{"formula": "interstitial O at the coincidence interface of CoAl(110) with Si-terminated 3C-SiC(111)", "case": "one solute atom per 0.90 nm², matched at 8:11 surface cells, rotated by 12.4°, SiC strained by 3.1% and -3.3%", "xc": "r2SCAN", "remark": "not checked against measurements; an idealized interface, with no sites tried inside the SiC; may not be fully relaxed; the host has moments that may be an artifact; the interface was relaxed in a higher electronic state", "energy of the solute at its most stable segregation site minus that at an interstitial site in bulk CoAl [eV]": -4.03}